Computed values

* HfPtGa₆ (R3̄m, rhombohedral): r²SCAN theoretical band gap including spin-orbit coupling 0.00 eV
* BaCaAu2P2 (P-3m1): r²SCAN asymmetry parameter η of the P EFG tensor 0.00
* Y₄MgSn₄ (Pnma, orthorhombic): r²SCAN Bader volume averaged over Y sites 18.1 Å^3, Bader volume averaged over Mg sites 7.9 Å^3, Bader volume averaged over Sn sites 40.3 Å^3
* Li₂Pt (P6/mmm, hexagonal): r²SCAN reflectance at a wavelength of 450 nm 59 %, reflectance at a wavelength of 550 nm 58 %, reflectance at a wavelength of 633 nm 52 %, reflectance at a wavelength of 650 nm 50 %